H-precovered GaN(0001), reaction site excepted, reaction SiH4(g) + NH2* → NH(SiH3)* + H2(g) (exchange with a surface group; the two bonds swap partners) at a surface Ga atom, H coverage of 3/4 monolayer, adjacent Ga-H group, surface supercell of 1.05 nm² | RPBE//r²SCAN+rVV10 (remark: not checked against measurements; a higher saddle may lie on the way; the saddle covers only a later part of the step; the surface rearranged as it relaxed) | E_act, measured from the start of the reaction coordinate: 1.17 eV | apparent barrier referenced to separated reactants: 0.38 eV | reverse barrier height with respect to the products in their adsorbed state: 0.41 eV
an isolated pair of neutral B and Hg atoms, lowest electronic state found, spin-unrestricted | scalar-relativistic r²SCAN | Nα − Nβ at R = 0.2 Å: 1 | Nα − Nβ at R = 0.25 Å: 1 | Nα − Nβ at R = 0.3 Å: 1 | Nα − Nβ at R = 0.35 Å: 1 | Nα − Nβ at R = 0.4 Å: 1 | Nα − Nβ at R = 0.45 Å: 1
Al segregated to the Σ11 (113)[1-10] symmetric tilt GB in face-centred cubic Ir, GB solute coverage = 1.17 atoms nm⁻² | PBEsol (remark: the same calculation in r2SCAN missed its lab check) | impurity segregation energy at its preferred segregation site, relative to its preferred site in bulk iridium (negative if bound): -0.23 eV
CaF2 [Fm-3m], La on Ca's site, in its lowest form at each charge | DD-r²SCAN (remark: not checked against measurements) | (1+/0) donor level above the valence band: 11.01 eV | ∂(ε(+1/0) − E_VBM)/∂P: 16 meV/GPa | rate of change with pressure of EC − ET for the (+1/0) level: 55 meV/GPa
Si-substituted Pbca HfO2 (antipolar orthorhombic), Si/(all cations) = 6.25%, Hf30Si2O64 SQS supercell, one configuration, matched to the polar phase's (111) plane at +1% biaxial strain, own lowest-energy orientation | LDA (remark: not checked against measurements) | pseudocubic lattice parameter, shortest axis: 4.966 Å | intermediate pseudocubic lattice parameter: 5.003 Å | longest pseudocubic lattice parameter: 5.175 Å
c-silicon, Si vacancy, +2 charge state, 1 × 10²⁰ defects per cm³, excluding phonon scattering by free carriers | r²SCAN + T-matrix and Boltzmann transport (remark: this method missed its lab check on dopants that give free carriers; the change in the bonds probably reaches beyond the atoms calculated; a lower structure may have been missed; this charge state may not be the stable one; rough, as an atom is too loosely held to be harmonic; sensitive to a small gap between the defect's levels) | lattice thermal conductivity reduction at 300 K: 69 % | 1/κ_defective − 1/κ_pristine at 300 K: 14 m K/kW
CH3C(CH2)(CH3)N* → CH3C(CH3)N* + CH2* on Al-terminated Al3Ta(110) | RPBE//rev-vdW-DF2 (remark: not checked against measurements) | ΔrE for separately adsorbed species: -0.40 eV
a-In-Ga-O (In:Ga = 1:1) containing an H_i defect, q = -1, d(H–In) = 1.80 Å, 2.12 Å, d_min(H···O) = 2.60 Å | r²SCAN (remark: a learned potential made the glass; this method's wavenumbers just missed their lab check) | highest H vibrational frequency in the harmonic approximation: 1572 cm⁻¹ | Bader charge of H: -0.43 e
polar o-Hf0.5Zr0.5O2 with 6.25% of the cations replaced by Cd and 3.12% of the O sites left vacant as compensation, zero stress, one Hf15Zr15Cd2O62 SQS supercell, best unconstrained minimum-energy path found for switching 32 f.u. | HSE06 on r²SCAN+rVV10 geometries (remark: not checked against measurements) | ferroelectric switching barrier: 37.6 meV per formula unit
vacant Si site near the interface between a pseudomorphic Si0.75Ge0.25 layer and its Si(001) substrate, interface 1, 4.8 Å into Si0.75Ge0.25, 4×Si coordination | HISS (remark: one site in one model; shallow levels aren't counted; the defect moves or rebonds away from this site; a nearby site is lower; a lower state of another sort isn't counted; includes a wider rearrangement of the stack) | stable charge state q at EF = EV (Si0.75Ge0.25): 1 e | stable charge q at the Si0.75Ge0.25 conduction-band edge Fermi level position: -2 e
anatase TiO2 with 2 In for Ti and 2 Cl for O in 8 formula units, lowest arrangement found, stress-free, space group Cm, the ideal anatase cell's axes a ≤ b | PBEsol on r²SCAN+rVV10 geometries (remark: not checked against measurements; the anatase cell is probably only metastable) | mean Born effective charge Z*aa of Ti: 5.61 e | mean Born effective charge Z*bb of Ti: 4.40 e | mean Born effective charge Z*cc of Ti: 5.13 e | mean Born effective charge Z*aa of In: 3.80 e | mean Born effective charge Z*bb of In: 3.74 e | mean Born effective charge Z*cc of In: 3.57 e
Mo (110), bare, Mo(CO)6 adsorbed on a full inhibitor layer of C6H6 (bound by C6H6 → C6H5* + ½ H2; 2.6 per nm²), less one molecule per cell,, in-plane cell area 1.54 nm², pressure of the gas 10 Pa | transition-state theory on r²SCAN+rVV10 (remark: not checked against measurements; the adsorbed molecule has taken so much charge that it has all but reacted; with estimated vibrations) | log10 of the equilibrium site occupancy (fraction of sites) by the intact molecule at 250 °C, neglecting reactions: 0.0
Si30C10O55H30 supercell representing OSG (SiCOH) with 1 terminal methyl per 3 Si, reaction Si-O + HCl → Si-Cl + H-O of one molecule with one Si-O bond, selected typical bond: 1.63 Å, target Si coordination: 3 O and 1 C, leaving O coordination: 2 Si, bond angle at that O: 144°, reported for the reaction's final state | r²SCAN+rVV10 (remark: the glass is a bond-switching model) | distance between the attacked Si and the leaving O: 3.52 Å | distance of the molecule's chlorine atom from the attacked silicon atom: 2.08 Å | distance of the transferred hydrogen atom from the molecule's chlorine atom: 2.43 Å | leaving O–transferred H separation: 0.96 Å
the reaction SiI* → I* + Si* on Si-terminated TaSi2(10-12) | optB88-vdW//rev-vdW-DF2 (remark: the same calculation in rev-vdW-DF2 missed its lab check; the saddle is mainly another motion than the bond's breaking) | ETS − EIS, with the adsorbed reactant as initial state: 0.47 eV
NbAl3 [I4/mmm], (211) surface, outer planes as cut: Al/Nb/Al/Al at depths of 0.0/0.4/0.8/1.3 Å, axes: 3.8 × 3.8 × 8.6 Å | rev-vdW-DF2 (remark: not checked against measurements) | WF: 4.11 eV
the gas-phase dissociation SbH2(NCO) → SbH2 + NCO | CCSD(T)//ωB97X-D3(BJ) (remark: not checked against measurements) | bond cleavage energy at 0 K: 3.20 eV
a-InGaO (In:Ga = 2:1), O atom (bonded to 3 In and 1 Ga; 3.03 Å from the defect) at interstitial H (charge +1; as a hydroxyl; nearest metals Ga at 2.5 Å, Ga at 2.6 Å, Ga at 2.6 Å, In at 2.8 Å and In at 2.9 Å) | r²SCAN (remark: such values missed their lab check; a learned potential made the glass) | ¹⁷O quadrupole coupling C_Q (eQV_zz/h): -2.87 MHz | quadrupole asymmetry parameter η: 0.42
amorphous HfO2 with 6.7 OH per nm², reaction HfCl4 → HfCl3* + Cl* at a full inhibitor layer of benzenethiol (bound by PhSH + OH* → C6H5S* + H2O; 4.2 per nm²), less one molecule per cell,, 1.19 nm² cell, gas at 10 Pa | transition-state theory on ωB97M-V//r²SCAN+rVV10 (remark: not checked against measurements; one patch of a glass that a learned potential made; the product can fall back, so it assumes a further step that takes 1 s; the top may be a constrained point on the way into the layer; with estimated vibrations) | lg(r_net / s⁻¹) per site, competing pathways excluded, T = 150 °C: -8.4 | lg(r_net / s⁻¹) per site, competing pathways excluded, T = 250 °C: -6.8 | lg(r_net / s⁻¹) per site, competing pathways excluded, T = 350 °C: -7.6
O interstitial in amorphous In-Ga-Zn-O (In:Ga:Zn = 1:2:1), site relaxing to a peroxide at q = 0, with O–Ga = 1.97 Å and O–Zn = 2.06 Å on one O, O–In = 2.15 and 2.16 Å on the other | r²SCAN (remark: a learned potential made the glass; not checked against measurements, and a related check on crystals missed; a single hole may be bound too weakly; one site in one model) | effective correlation energy U: -0.97 eV
H at the Σ5 [001] symmetric tilt grain boundary with (310) boundary plane in fcc Rh, GB solute coverage = 1.09 atoms nm⁻² | PBEsol (remark: the same calculation in r2SCAN missed its lab check) | impurity segregation energy at its preferred segregation site, relative to its preferred site in bulk rhodium (negative if bound): -0.34 eV
the gas-phase reaction ReCp(CO)2(py) → ReCp(CO)(py) + CO, py: pyridine | ωB97M-V//PBE0-D3(BJ) (remark: not checked against measurements; a ground state's spin is unsure) | enthalpy of bond dissociation at 298 K: 267.4 kJ/mol | Gibbs free energy of reaction at 298 K and 1 bar: 220 kJ/mol | Gibbs free energy of reaction at 500 K and 1 bar: 186 kJ/mol | Gibbs free energy of reaction at 700 K and 1 bar: 153 kJ/mol
bare (0001)-oriented ruthenium surface, surface Ru atom (bonded to 9 Ru, and to 2 C of the adsorbate; level with the adsorbate-free surface's top heavy atom) beside intact adsorbed benzotriazole, at a coverage of 0.99/nm² | PBEsol ΔSCF on r²SCAN+rVV10 geometries (remark: its lab check passed, but had no case like this) | Fermi-referenced Ru 3d5/2 XPS binding energy calibrated to a single measured peak: 279.71 eV | Ru 3d5/2 BE shift from the substrate signal: -0.28 eV
one manganese atom on an unsupported 1H-WS2 monolayer with two neighbouring columns of sulfur removed, at the site where it adsorbs | r²SCAN+rVV10 (remark: this method missed its lab check) | out-of-plane distance from the centre plane of the sheet: 1.90 Å
amorphous phase of In-Ga-Zn-O with 2:1:1 cation stoichiometry, Ga atom (neighbours O at 1.86, 1.91, 1.95, 1.97 and 2.02 Å; H at 1.90 Å; nearest metal Zn at 2.86 Å; 1.9 Å from the defect) at interstitial H (charge 0; as H on metal; nearest metals Ga at 1.9 Å, Zn at 2.6 Å, Ga at 2.7 Å, Ga at 2.8 Å and In at 2.9 Å) | LAK on r²SCAN geometries (remark: a learned potential made the glass; the isotropic part lacks core polarization; this form is never the stable one in HSE06) | ⁶⁹Ga isotropic HFC constant: -229 MHz | ⁶⁹Ga principal hyperfine coupling (smallest in magnitude): -206 MHz | principal value of A(⁶⁹Ga) with the second-largest magnitude: -239 MHz | principal ⁶⁹Ga hyperfine coupling constant of largest magnitude: -241 MHz
amorphous InGaZnO4, Ga atom (bonded to 4 O; 3.24 Å from the defect) at an O vacancy holding one H (charge -1; as H on metal; the missing O was bonded to 2 In, 1 Ga and 1 Zn; nearest metals In at 1.6 Å, In at 2.0 Å, Zn at 2.2 Å, Ga at 3.3 Å and Ga at 3.4 Å) | r²SCAN (remark: such values missed their lab check; a learned potential made the glass; metals trap two of the electrons, and in HSE06 such forms are almost never as stable as charge +1) | C_Q(⁷¹Ga): 25.0 MHz | quadrupole asymmetry parameter η: 0.28
Cu2O(100) with 5.6 bridging OH per nm² (a model of copper's native oxide), bis(dimethylamino)dimethylsilane adsorbed, 1.43 nm² cell | transition-state theory on r²SCAN+rVV10 (remark: not checked against measurements) | Arrhenius parameter Ea of molecular desorption at 250 °C: 0.96 eV | log10 of the pre-exponential factor for molecular desorption in s⁻¹ at 250 °C: 19.3 | base-10 logarithm of the rate constant for desorption of the intact molecule in s⁻¹ at 150 °C: 7.8 | base-10 logarithm of the rate constant for desorption of the intact molecule in s⁻¹ at 250 °C: 10.0 | base-10 logarithm of the rate constant for desorption of the intact molecule in s⁻¹ at 350 °C: 11.5 | base-10 logarithm of the rate constant for desorption of the intact molecule in s⁻¹ at 450 °C: 12.5
N on O's site in amorphous Ga2O3, at an O site originally bonded to Ga at 1.82 Å, Ga at 1.87 Å, Ga at 2.16 Å | r²SCAN (remark: a learned potential made the glass; not checked against measurements, and a related check on crystals missed; the RPA puts such levels lower in energy; one site in one model) | (1+/1-) transition level below the conduction band: 1.47 eV
F on O's site in amorphous In-Ga-Zn oxide (In:Ga:Zn = 4:1:1), at an O site originally bonded to Ga at 1.98 Å, In at 2.11 Å, In at 2.23 Å, In at 2.43 Å | r²SCAN (remark: a learned potential made the glass; not checked against measurements; one site in one model; in a larger cell the conduction band may take its electrons; includes a lasting rearrangement of the glass) | (1+/1-) transition level below the conduction band: -1.07 eV
Cu (111), bare, reaction SiMe3Cl → C3H8ClSi* + H* (by C-H scission; SiMe3Cl = chlorotrimethylsilane), 0.88 nm² supercell | r²SCAN+rVV10 | Bader charge of the reacting Cu atom at the transition state: 0.17 e | Bader charge of the reacting C atom at the transition state: -0.99 e | Bader charge of the reacting H atom at the transition state: -0.10 e
CNH2(ads) on Al3Sc(111) with Al/Sc termination | rev-vdW-DF2 | Bader charge on the adsorbate (net): -1.64 e | ΔΦ (after minus before adsorption) at one adsorbate per 1.16 nm²: -0.42 eV | maximum harmonic vibrational wavenumber of the adsorbate: 3433 cm⁻¹
methyl-terminated OSG (SiCOH) with Me/Si ≈ 0.67 (Si27C18O45H54 cell), reaction Si-O + H2O → Si-OH + H-O of one molecule with one Si-O bond, a single typical 1.61 Å bond between the attacked Si (bound to 4 O) and the leaving O (bound to 2 Si, bond angle 145°) | rev-vdW-DF2 on r²SCAN+rVV10 geometries (remark: the same calculation in r2SCAN+rVV10 missed its lab check on reaction energies; the glass is a bond-switching model) | ΔrE relative to the infinitely separated molecule and glass, negative if exoergic: 0.07 eV
O vacancy in a stack of monoclinic HfO2(010) sandwiched between W(110) electrodes, 1.7 Å from the outermost electrode layer at interface 1, site with 1 Hf + 2 W nearest neighbours, areal density 9.4×10¹³ cm⁻² | r²SCAN (remark: one site in one model; only its sign was checked against measurements) | electron barrier shift (positive for an increase in effective work function): 0.01 eV